With LDA, we obtain for ZrO2:Ga (Pca2₁, 6.25% cation-site substitution, 1.56% of O sites vacant for charge balance) ((111) layer under equibiaxial strain of +1%, one Zr30Ga2O63 special quasi-random cell, domain-wall-free switching through Pbcm with oxygen displaced across the cation layers) (remark: not checked against measurements) a polarization switching barrier of 136.0 meV per formula unit, an energy offset of the reversed-polarization state from the starting state, without dopant migration of 12.3 meV per formula unit and a Ps along c (ΔP/2) of 72.1 μC/cm². With PBEsol ΔSCF on HSE06 geometries, we obtain for a Si atom (bonded to 3 O at 1.65 to 1.69 Å and 1 Si at 2.56 Å; 1.4 Å from the defect's centre; 5.6 Å into the amorphous SiO2 from the interface at the Si face (0001) of 4H-SiC) at an O vacancy (charge 0; 5.4 Å into the amorphous SiO2 from the interface at the C face (000-1) of 4H-SiC) in a stack of nitrided SiO2/4H-SiC (polar faces) (remark: atoms' shifts narrowly missed their lab check; one small model of the interface; the frozen core made Si's shifts 12% too large in test molecules; includes this model's interface dipole) a Si 2p binding energy minus its average over interior sites of the 4H-SiC without the defect of 2.38 eV, a Si 2p core-level shift in the initial-state approximation, relative to the average for atoms inside the 4H-SiC in the absence of the defect of 1.48 eV and a final-state contribution to the Si 2p core-level shift relative to the mean line inside defect-free 4H-SiC of 0.90 eV. Calculations on the reactant complex of the gas-phase ligand exchange WH2Cp2 + Al(C2H5)3 → WH(C2H5)Cp2 + AlH(C2H5)2 (S = 0) with PBE0-D3(BJ)//ωB97X-D3(BJ) (remark: not checked against measurements) yield an enthalpy relative to the separated reactants at 298 K of -83.1 kJ/mol. With RPBE//rev-vdW-DF2, we obtain for EtCpH on Ir(100) (EtCpH: 1-ethylcyclopentadiene) (remark: the same calculation in rev-vdW-DF2 missed its lab check) an E_ads (negative if bound) of -1.29 eV and a formation energy relative to CH4(g) and H2(g) of 6.66 eV. With DD-PBE0 on HSE06 geometries, we obtain for a complex of H in an interstitial position and Sn substituting for Ga (H(i)–Sn(Ga)) in GaN (charge +1, spin 1/2, about Cs symmetry, nucleus: Ga with 4 N at 1.93 to 1.97 Å, 3.2 Å from the atom with the most spin) (remark: this charge is never the stable one; the isotropic part lacks core polarization) a ⁶⁹Ga isotropic hyperfine coupling of -12.9 MHz and a dipolar hyperfine coupling T(⁶⁹Ga) (A∥ = A_iso + 2T) of -0.63 MHz. With r2SCAN+rVV10//rev-vdW-DF2, we obtain for adsorbed Co(CH2CHCH2)(CO)3 on CoSi(100) (mixed Co/Si termination, I precoverage 5.1 nm⁻²) (supercell area of 1.56 nm²) (remark: the same calculation in rev-vdW-DF2 missed its lab check on clean surfaces; the energy of spin polarization is rev-vdW-DF2's; an adsorbed state may be short-lived; the slab's lower magnetic state isn't used; it binds differently on the clean surface) a ΔΔE_ads vs. clean surface (positive = weaker binding) of 1.90 eV. Calculations on the (111) AlSb surface in F-43m (one face of a slab cut with steps, 21.4 Å thick, lateral cell 8.73 by 8.73 Å, included angle 60°, Sb lying 1.19 Å under that face's outermost atom) with r2SCAN (remark: the clean faces are a reconstruction, which may need heat to form; may depend on the slab's thickness) yield a partial charge from Bader analysis of -1.62 e and a closest Sb-Al contact of 2.679 angstrom. Calculations on an ordered monolayer of the alkyne C14H26 (R-C≡CH → RCC* + ½ H2, R = dodecyl) on unmodified RuAl (110) surface with BEEF-vdW on rev-vdW-DF2 geometries (remark: this kind of calculation missed its lab check; r2SCAN+rVV10's magnetism here may be an artefact) yield a grafting density giving the lowest per-molecule energy (of 3.19, 3.99 and 5.32) of 3.99 molecules/nm². With LAK on r2SCAN geometries, we obtain for an O atom (bonded to 4 In; 3.92 Å from the defect) at an O vacancy holding one H (charge +1; as H on metal; the missing O was bonded to 4 In; nearest metals In at 2.0 Å, In at 2.3 Å, In at 2.4 Å, In at 2.8 Å and In at 4.0 Å) in amorphous In2O3 (remark: such values missed their lab check; a learned potential made the glass) a nuclear quadrupole coupling constant C_Q of ¹⁷O of -3.95 MHz. Calculations on the reaction Al(CH3CH(CH2)CH3)2(dmap)* → Al(CH3CH(CH2)CH3)(dmap)* + CH3CH(CH2)CH3* on Al/Cu-terminated θ-CuAl2(101) (dmap: 1-dimethylamino-2-propoxide) with optB88-vdW//rev-vdW-DF2 (remark: the same calculation in rev-vdW-DF2 missed its lab check) yield an Ea from the adsorbed reactant of 0.98 eV and a transition-state energy relative to the gas-phase reactant of -0.94 eV. Calculations on an O atom (bonded to 3 Ga; 4.00 Å from the defect) at interstitial H (charge -1; as a hydroxyl; nearest metals Zn at 2.3 Å, Ga at 2.3 Å, Ga at 2.4 Å, Ga at 2.7 Å and Ga at 3.0 Å) in amorphous gallium zinc oxide with an atomic Ga:Zn ratio of 5:1 with HSE06 on r2SCAN geometries (remark: such values missed their lab check; a learned potential made the glass; metals trap two of the electrons; includes a lasting rearrangement of the glass) yield a nuclear quadrupole coupling constant C_Q of ¹⁷O of 5.82 MHz. With DD-RSH-CAM, we obtain for vanadium (V, which isn't a vacancy) on Cd's site in zinc-blende CdS in F-43m (remark: this method missed its lab check on levels) an emission FWHM at 300 K for hole capture in charge state 0 of 0.47 eV. With transition-state theory on r2SCAN+rVV10, we obtain for a single Zn adatom on Si(100)-(2×1), with one H on each dimer atom (remark: this method missed its lab check on barriers; the prefactor is assumed, and may be tenfold off) a single-path hopping rate in the second most favourable direction at 25 °C of 4.5e+09 s⁻¹, a single-path hopping rate in the second most favourable direction at 100 °C of 2.1e+10 s⁻¹, a single-path hopping rate in the second most favourable direction at 250 °C of 1.2e+11 s⁻¹ and a single-path hopping rate in the second most favourable direction at 400 °C of 3.2e+11 s⁻¹. Calculations on a complex of Li substituting for Ga and C substituting for O (Li(Ga)–C(O)) in monoclinic Ga2O3 (charge +1, spin 1/2, on the Ga site with 6 O at a mean 2.00 Å and the O site with 4 Ga at a mean 2.01 Å, about Cs symmetry, nucleus: Ga with 5 O at 1.91 to 2.00 Å, 3.41 Å from the atom with the most spin, mean of 2 alike) with DD-PBE0 on HSE06 geometries (remark: this charge is never the stable one; the isotropic part lacks core polarization) yield a ⁶⁹Ga isotropic hyperfine coupling of 20.3 MHz and a dipolar hyperfine coupling T(⁶⁹Ga) (A∥ = A_iso + 2T) of 1.52 MHz. With HSE06 on r2SCAN geometries, we obtain for an O atom (bonded to 3 In and 1 Ga; 3.24 Å from the defect) at interstitial H (charge +1; as a hydroxyl; nearest metals In at 2.3 Å, In at 2.5 Å, In at 2.8 Å, In at 2.8 Å and In at 2.8 Å) in amorphous In-Ga oxide (In:Ga = 2:1) (remark: such values missed their lab check; a learned potential made the glass) a nuclear quadrupole coupling constant C_Q of ¹⁷O of -2.49 MHz. With r2SCAN on HSE06 geometries, we obtain for La on Hf's site next to Y on Zr's site in HfZrO4 in Pc (polar orthorhombic phase, Hf and Zr in alternate (001) planes, charge -1, spin 1/2, about C1 symmetry, nucleus: La with 8 O at 2.22 to 3.07 Å, part of the defect, 4.71 Å from the atom with the most spin) (remark: this charge is never the stable one; the defect's images may have set the spin's place; the isotropic part lacks core polarization) a ¹³⁹La isotropic hyperfine coupling constant of 37.5 MHz and a ¹³⁹La dipolar hyperfine term A_dip (A∥ = A_iso + 2A_dip) of 21.5 MHz. Calculations on Ta in an interstitial position (Ta(i)) in Al7BN8 in Cm (ordered structure, atoms exchanged with the bulk elements) with HSE06 (remark: a lower state may be missing; the guest may have taken a host atom's site; a hybrid suits this metal reservoir poorly; not checked against measurements) yield an E_form (EF at midgap) of 3.45 eV, a defect charge state q (EF at midgap) of 3 e, a formation energy (charge +3, Fermi level at VBM) of -4.12 eV and a formation energy (charge +2, Fermi level at VBM) of -1.55 eV. With r2SCAN, we obtain for an O atom (bonded to 3 In and 1 Ga; 3.54 Å from the defect) at interstitial H (charge -1; as a hydroxyl; nearest metals In at 2.5 Å, In at 2.5 Å, In at 2.8 Å, In at 3.0 Å and In at 3.3 Å) in amorphous In-Ga oxide (In:Ga = 3:1) (remark: not checked against measurements; a learned potential made the glass; it may ionize in a larger cell; metals trap two of the electrons, and in HSE06 such forms are almost never as stable as charge +1; includes a lasting rearrangement of the glass; without the cell's charged background, about 0.2 eV higher per unit of positive charge; with the core hole its sign may differ) an initial-state O 1s binding energy relative to the average for oxygen in the defect-free film of 0.89 eV and an initial-state chemical shift of the O 1s XPS binding energy from the same atom's defect-free value of 0.34 eV. With r2SCAN on r2SCAN+rVV10 geometries, we obtain for the reaction Si-O + HBr → Si-Br + H-O of one molecule with one Si-O bond in Si4O5N2 glass (lowest of all such bonds tested) (remark: the same calculation in r2SCAN+rVV10 missed its lab check on reaction energies; a learned potential made the glass) a reaction energy ΔE referenced to the isolated molecule and the bare glass, negative if favorable of -0.10 eV. With r2SCAN with semicore states, we obtain for a Ga atom (bonded to 5 O at 1.89 to 2.06 Å) in a-InGaZnO (In:Ga:Zn = 2:3:1) (sample 8, generated by quenching, no defect introduced) (remark: such values missed their lab check; a learned potential made the glass; the sign means little, as η is near 1) a C_Q(⁷¹Ga) of -7.8 MHz. Calculations on the etch step (*O)SiF3 + HF(g) → *OH + SiF4(g) (HF breaking the last Si-O back bond, with a neighbouring group of the surface as the proton's relay; once the site has reacted with 2 HF) on SiO2 (amorphous, free surface OH: 1.4 nm⁻²) (reaction site: Si, initial bonds to F: 1.56, 1.57 and 1.58 Å, to O: 1.59 Å, bond broken: 1.59 Å, cell area: 1.45 nm²) with HSE06-D3(BJ)//r2SCAN+rVV10 with a ωB97M-V cluster correction (remark: not checked against measurements; one patch of a glass that a learned potential made; one site of one small amorphous model; the surface is metastable, as it has a lower form) yield an energy change on adsorption of the intact reactant (negative if bound) of -0.41 eV, a relative energy of the separated products (separated reactants = 0) of 0.10 eV, a ΔE (separated reactants → adsorbed products) of -0.44 eV and a desorption energy E_des of the volatile product of 0.54 eV. Calculations on an O atom (neighbours Ga at 1.92 Å (which has 3 O), In at 2.15 Å (5 O), In at 2.23 Å (6 O), In at 2.39 Å (6 O); 3.2 Å from the defect) at an O vacancy (charge 0; the missing O was bonded to 1 In, 1 Ga and 1 Zn; nearest metals Ga at 1.5 Å, In at 1.9 Å, Zn at 2.5 Å, Ga at 3.4 Å and Zn at 3.5 Å) in a-InGaZnO (In:Ga:Zn = 2:1:1) (1 eV smearing, energy calibration from the experimental ZnO peak position) with r2SCAN with half a core hole (remark: such values missed their lab check; a learned potential made the glass) yield an oxygen K-edge XAS onset (0.25 Mb cross-section threshold) of 531.23 eV, a center of mass of the O K-edge XAS spectrum between 528 and 548 eV of 538.56 eV, an energy of the 1st of 3 peaks in the oxygen K-edge X-ray absorption spectrum of 533.7 eV, an energy of the 2nd of 3 maxima in the oxygen K-edge X-ray absorption spectrum of 538.0 eV and an energy of the 3rd of 3 peaks in the O K-edge XAS spectrum of 545.4 eV. With RPBE//rev-vdW-DF2, we obtain for Rh(100) with adsorbed CHCHCHCHCCHCH (remark: the same calculation in rev-vdW-DF2 missed its lab check) a formation energy relative to CH4(g) and H2(g) of 8.11 eV. With r2SCAN, we obtain for a Ga atom (bonded to 4 O; 3.51 Å from the defect) at an O vacancy with one H 2.4 Å away (charge -1; as H on metal; the missing O was bonded to 1 In and 2 Ga; the metals nearest to the vacant site are Ga at 1.3 Å, In at 1.9 Å, Ga at 2.2 Å, Ga at 3.6 Å and In at 3.6 Å) in amorphous indium gallium oxide with an atomic In:Ga ratio of 1:1 (remark: such values missed their lab check; a learned potential made the glass; metals trap two of the electrons, and in HSE06 such forms are almost never as stable as charge +1) a C_Q(⁷¹Ga) of 33.0 MHz and a quadrupole asymmetry parameter η of 0.28.